First-principles data

At the LDA level, rhombohedral RbCsO₆Cl₂ (space group R3m, no. 160) (remark: doubtful: it includes the strain energy of another functional's geometry) shows an enthalpy of mixing ΔH_mix from the R3m end members RbO₃Cl and CsO₃Cl of 6.644 meV atom⁻¹.